Calculated properties

At the transition-state theory on r²SCAN+rVV10 level, the reaction AlMe3 → AlMe2* + Me* (AlMe3 = trimethylaluminium) on Cu2O(100) model of the Cu native oxide, with 5.6 bridging OH sites per nm² (1.43 nm² surface unit cell, gas-phase pressure of 10 Pa) (remark: this method missed its lab check on sticking probabilities; the saddle covers only part of the step; with estimated vibrations) shows a log10 of the prefactor of the reaction from the adsorbed state in s⁻¹ (250 °C) of 12.8 and a log10 of the rate constant of the reaction from the adsorbed state in s⁻¹ (250 °C) of 3.0.
At the transition-state theory on r²SCAN+rVV10 level, the reaction Ru(PhEt)(Et-chd) → Ru(PhEt)* + Et-chd (Ru(PhEt)(Et-chd) = (1-ethyl-1,4-cyclohexadiene)(ethylbenzene)ruthenium) at a full inhibitor layer of acetic acid (bound by AcOH + NH2* → C2H3O2* + NH3; 4.3 per nm²) on a-Si3N4 with 4.3 NH2/nm² and 4.3 NH/nm² (1.16 nm² surface unit cell, gas-phase pressure of 10 Pa) (remark: not checked against measurements; crowded by its periodic images; from a constrained structure, not a true saddle; its edge-sharing tetrahedra may be unusually reactive; one patch of a glass that a learned potential made; the products lie above the transition state; the slab has a lower form; with estimated vibrations) shows a log10 of the prefactor of the reaction from the adsorbed state in s⁻¹ (250 °C) of 16.0 and a log10 of the rate constant of the reaction from the adsorbed state in s⁻¹ (250 °C) of -10.8.
At the transition-state theory on r²SCAN+rVV10 level, the reaction [C6H6N]* + MoO2Br2 → Br* + [C6H6N]MoO2Br at a full inhibitor layer of aniline (bound by aniline → C6H6N* + ½ H2; 4.5 per nm²) on clean TiN(100) (1.78 nm² surface unit cell, gas-phase pressure of 10 Pa) (remark: not checked against measurements; from a constrained structure, not a true saddle; its electronic state is in doubt; the top may be a constrained point on the way into the layer; with estimated vibrations) shows a log10 of the prefactor of the reaction from the adsorbed state in s⁻¹ (400 °C) of 11.5 and a log10 of the rate constant of the reaction from the adsorbed state in s⁻¹ (400 °C) of -3.1.
At the transition-state theory on r²SCAN+rVV10 level, the reaction [C5H7O2]* + Ru(dmbd)(CO)3 → [C5H7O2]Ru(dmbd)(CO)2* + CO (Ru(dmbd)(CO)3 = tricarbonyl(2,3-dimethylbutadiene)ruthenium) at a full inhibitor layer of acetylacetone (enol) (bound by Hacac → C5H7O2* + ½ H2; 2.5 per nm²), less one molecule per cell, on bare Ru(0001) surface (1.57 nm² surface unit cell, gas-phase pressure of 10 Pa) (remark: not checked against measurements; from a constrained structure, not a true saddle; the products lie above the transition state; the top may be a constrained point on the way into the layer; with estimated vibrations) shows a log10 of the prefactor of the reaction from the adsorbed state in s⁻¹ (250 °C) of 13.5 and a log10 of the rate constant of the reaction from the adsorbed state in s⁻¹ (250 °C) of 7.5.
At the transition-state theory on r²SCAN+rVV10 level, the reaction Hf(NMe2)4 → Hf(NMe2)3* + NMe2* (Hf(NMe2)4 = tetrakis(dimethylamido)hafnium) at a full inhibitor layer of methanesulfonic acid (bound by MeSO3H → CH3SO3* + ½ H2; 6.1 per nm²) on bare W(110) surface (1.48 nm² surface unit cell, gas-phase pressure of 10 Pa) (remark: not checked against measurements; an inhibitor lifts off the surface, over an unknown barrier; from a constrained structure, not a true saddle; includes a rearrangement of the surface; the inhibitors move aside, over an unknown barrier; with estimated vibrations) shows a log10 of the prefactor of the reaction from the adsorbed state in s⁻¹ (250 °C) of 8.2 and a log10 of the rate constant of the reaction from the adsorbed state in s⁻¹ (250 °C) of -28.5.
At the transition-state theory on r²SCAN+rVV10 level, the reaction [C2F3O2]* + MoCl5 → Cl* + [C2F3O2]MoCl4* at a full inhibitor layer of CF3COOH (bound by CF3COOH + OH* → C2O2F3* + H2O; 3.6 per nm²), less one molecule per cell, on amorphous Al2O3 surface with an OH density of 7.2 nm⁻² (1.11 nm² surface unit cell, gas-phase pressure of 10 Pa) (remark: not checked against measurements; from a constrained structure, not a true saddle; one patch of a glass that a learned potential made; the slab has a lower form; the top lies beyond the product, and no barrier on the way was located; with estimated vibrations) shows a log10 of the prefactor of the reaction from the adsorbed state in s⁻¹ (400 °C) of 13.2.
At the transition-state theory on r²SCAN+rVV10 level, the reaction Mo(NtBu)2(NMe2)2 → Mo(NtBu)(NMe2)2* + NtBu* (Mo(NtBu)2(NMe2)2 = bis(tert-butylimido)bis(dimethylamido)molybdenum) at a full inhibitor layer of butanethiol (bound by BuSH → C4H9S* + ½ H2; 5.9 per nm²) on bare Mo(110) surface (1.54 nm² surface unit cell, gas-phase pressure of 10 Pa) (remark: not checked against measurements; a surface atom is drawn up, over an unknown barrier; from a constrained structure, not a true saddle; the top may be a constrained point on the way into the layer; with estimated vibrations) shows a log10 of the prefactor of the reaction from the adsorbed state in s⁻¹ (250 °C) of 9.5 and a log10 of the rate constant of the reaction from the adsorbed state in s⁻¹ (250 °C) of -75.5.
At the transition-state theory on r²SCAN+rVV10 level, the reaction [C2H3O2]* + MoO2Cl2 → Cl* + [C2H3O2]MoO2Cl at a full inhibitor layer of acetic acid (bound by AcOH + OH* → C2H3O2* + H2O; 3.4 per nm²), less one molecule per cell, on amorphous SiO2 with 4.1 OH per nm² (1.45 nm² cell, gas at 10 Pa) (remark: not checked against measurements; one patch of a glass that a learned potential made; the slab has a lower form; with estimated vibrations) shows a log10 of the prefactor of the reaction from the adsorbed state in s⁻¹ (400 °C) of 13.2 and a log10 of the rate constant of the reaction from the adsorbed state in s⁻¹ (400 °C) of 1.4.
At the transition-state theory on r²SCAN+rVV10 level, the reaction Hf(NMe2)4 → Hf(NMe2)3* + NMe2* (Hf(NMe2)4 = tetrakis(dimethylamido)hafnium) at a full inhibitor layer of thiophene (bound by thiophene → C4H3S* + ½ H2; 4.7 per nm²), less one molecule per cell, on bare Cu(111) surface (1.48 nm² surface unit cell, gas-phase pressure of 10 Pa) (remark: not checked against measurements; a surface atom is drawn up, over an unknown barrier; an unconfirmed saddle; the inhibitors move aside, over an unknown barrier; with estimated vibrations) shows a log10 of the prefactor of the reaction from the adsorbed state in s⁻¹ (250 °C) of 9.9 and a log10 of the rate constant of the reaction from the adsorbed state in s⁻¹ (250 °C) of -10.5.
At the transition-state theory on r²SCAN+rVV10 level, the reaction O-H* + Hf(MeCp)2Me(OMe) → O-Hf(MeCp)2(OMe)* + CH4 (Hf(MeCp)2Me(OMe) = methoxo(methyl)bis(methylcyclopentadienyl)hafnium) at a full inhibitor layer of butanethiol (bound by BuSH + OH* → C4H9S* + H2O; 3.3 per nm²) on amorphous HfO2 surface with an OH density of 6.7 nm⁻² (1.19 nm² surface unit cell, gas-phase pressure of 10 Pa) (remark: not checked against measurements; a surface atom is drawn up, over an unknown barrier; an unconfirmed saddle; one patch of a glass that a learned potential made; with estimated vibrations) shows a log10 of the prefactor of the reaction from the adsorbed state in s⁻¹ (250 °C) of 10.1 and a log10 of the rate constant of the reaction from the adsorbed state in s⁻¹ (250 °C) of -15.2.
According to transition-state theory on r²SCAN+rVV10, the reaction O-H* + Hf(NMe2)4 → O-Hf(NMe2)3* + HNMe2 (with further changes of bonds; Hf(NMe2)4 = tetrakis(dimethylamido)hafnium) on amorphous WO3 with 4.1 OH per nm² (a model of tungsten's native oxide) (1.46 nm² cell, gas at 10 Pa) (remark: this method missed its lab check on sticking probabilities; an upper limit; from a constrained structure, not a true saddle; one patch of a glass that a learned potential made; with estimated vibrations) has a log10 of the prefactor of the reaction from the adsorbed state in s⁻¹ (250 °C) of 12.2 and a log10 of the rate constant of the reaction from the adsorbed state in s⁻¹ (250 °C) of 5.4.
According to transition-state theory on r²SCAN+rVV10, the reaction aniline → C6H6N* + H* (by C-H scission) on H-covered Co(0001) (1 ML, fcc sites) (0.84 nm² surface unit cell, gas-phase pressure of 10 Pa) (remark: this method missed its lab check on sticking probabilities; with estimated vibrations) has a log10 of the prefactor of the reaction from the adsorbed state in s⁻¹ (250 °C) of 11.6 and a log10 of the rate constant of the reaction from the adsorbed state in s⁻¹ (250 °C) of -8.9.
At the transition-state theory on r²SCAN+rVV10 level, the reaction O-H* + Ru(tmm)(CO)3 → O-Ru(CO)3(tmm·H)* (Ru(tmm)(CO)3 = tricarbonyl(trimethylenemethane)ruthenium) at a full inhibitor layer of aniline (bound by aniline + OH* → C6H6N* + H2O; 2.3 per nm²), less one molecule per cell, on hydroxylated monoclinic ZrO2(-111), with 4.5 bridging OH per nm² (1.33 nm² cell, gas at 10 Pa) (remark: not checked against measurements; other bonds change too; with estimated vibrations) shows a log10 of the prefactor of the reaction from the adsorbed state in s⁻¹ (250 °C) of 12.6 and a log10 of the rate constant of the reaction from the adsorbed state in s⁻¹ (250 °C) of 1.8.
At the transition-state theory on r²SCAN+rVV10 level, the reaction HfCl4 → HfCl4* (between the inhibitors) at a full inhibitor layer of trimethoxy(propyl)silane (bound by Si(nPr)(OMe)3 + H* → SiC5H13O2* + CH4O; 2.0 per nm²) on amorphous TiO2 with 4.1 OH per nm² (1.46 nm² cell, gas at 10 Pa) (remark: not checked against measurements; from a constrained structure, not a true saddle; one patch of a glass that a learned potential made; the top may be a constrained point on the way into the layer; with estimated vibrations) shows a log10 of the prefactor of the reaction from the adsorbed state in s⁻¹ (250 °C) of 13.5 and a log10 of the rate constant of the reaction from the adsorbed state in s⁻¹ (250 °C) of 3.8.
At the transition-state theory on r²SCAN+rVV10 level, the reaction MoOCl3* + H2 → MoHCl3(OH)* on AlN(0001), with NH2 on three in four of the top Al atoms and NH3 on the rest, carrying the product of N-H* + MoOCl4 → N-MoOCl3* + HCl (1.00 nm² cell, gas at 10 Pa) (remark: not checked against measurements; the polar slab has an unscreened field; the precursor's own reaction is doubtful; the reference surface relaxed to a lower form; with estimated vibrations) shows a log10 of the prefactor of the reaction from the adsorbed state in s⁻¹ (250 °C) of 10.1 and a log10 of the rate constant of the reaction from the adsorbed state in s⁻¹ (250 °C) of -8.8.
At the transition-state theory on r²SCAN+rVV10 level, the reaction [C4H9S]* + Ru(tmm)(CO)3 → [C4H9S]Ru(tmm)(CO)2* + CO (Ru(tmm)(CO)3 = tricarbonyl(trimethylenemethane)ruthenium) at a full inhibitor layer of butanethiol (bound by BuSH + OH* → C4H9S* + H2O; 3.1 per nm²), less one molecule per cell, on amorphous Ta2O5 with 4.7 OH per nm² (1.27 nm² cell, gas at 10 Pa) (remark: not checked against measurements; an unconfirmed saddle; one patch of a glass that a learned potential made; the slab has a lower form; with estimated vibrations) shows a log10 of the prefactor of the reaction from the adsorbed state in s⁻¹ (250 °C) of 12.4 and a log10 of the rate constant of the reaction from the adsorbed state in s⁻¹ (250 °C) of -6.7.